First-principles data

crystal	symmetry	system	theory	remark	substitution energy [eV]
tetragonal CuTi2S4	I41/amd	Pt(Ti), site fraction 1/8	MACE-MPA-0 (machine-learned potential)	-	3.15
ZrGeO4	F222	As substituting for O (3-fold site), under +1.5% of biaxial strain in the (110) plane (on the ordered crystal's own axes), 1 in 20	DFT-r2SCAN	doubtful: it includes the strain energy of another functional's geometry	6.55
TiMoAl6	C2/m	Sn substituting for Al (next to 8 Al, 3 Mo and 1 Ti), 1 in 18	DFT-PBEsol	-	0.98
trigonal TiMo3CN3	P3m1	P(C), site fraction 1/4	DFT-PBEsol	-	0.97
rhombohedral Ta2NbN3	R32	vanadium-for-tantalum substitution, site fraction 1/8	DFT-r2SCAN	-	0.27
hexagonal Cu3Sn	P63/mmc	In(Sn), site fraction 1/6	PW91	doubtful: it includes the strain energy of another functional's geometry	0.02
InAl3O6	R3	Ce substituting for Al (site 3 of 3), 1 in 12	PET-OMat-S (machine-learned potential)	-	1.71
CGeSi14	P-42m	P substituting for Si (site 4 of 5), 1 in 28	SevenNet-l3i5 (machine-learned potential)	-	0.05
triclinic Pb5SnS3Se3	P1	Cl(S) (next to 5 Pb and 1 Sn), site fraction 1/6	SCAN	doubtful: it includes the strain energy of another functional's geometry	-0.18
cubic YF3	Pm-3m	Hf(Y), site fraction 1/8	DFT-PBE	doubtful	3.82
trigonal CuZnO2	P3m1	P(O) (next to 3 Cu and 1 Zn), site fraction 1/18	DFT (LDA)	doubtful: it includes the strain energy of another functional's geometry	2.57
monoclinic MnSe	C2/m	Sb(Se), +2% biaxial strain in the (11-20) plane, 1/18 doping	AM05	doubtful: it includes the strain energy of another functional's geometry	1.93
cubic Ta5AuS	F-43m	P(S), site fraction 1/4	optB88-vdW	doubtful: it includes the strain energy of another functional's geometry	0.35
orthorhombic BaSrF2Cl2	Imma	Se(Cl) (9-fold site), site fraction 1/8	MACE-MPA-0 (machine-learned potential)	-	2.66
monoclinic W3MoS6Se2	Pm	P(S) (site 5 of 6), site fraction 1/12	r2SCAN+rVV10	doubtful: it includes the strain energy of another functional's geometry	1.78
GeSiC2	P-4m2	In substituting for Ge, 1 in 8	DFT-PBEsol	doubtful: it includes the strain energy of another functional's geometry	2.77